Simulation summary

crystal & theory & distance to the nearest Mg atom (at its lowest site) [Å] & height above the clean surface's outermost atom (at its lowest site) [Å] & magnitude of its Hirshfeld spin moment (at its lowest site) [μB] \\
\hline
silicon adatom on magnesium (0001) & r2SCAN+rVV10 & 2.58 & 1.64 & 0.00 \\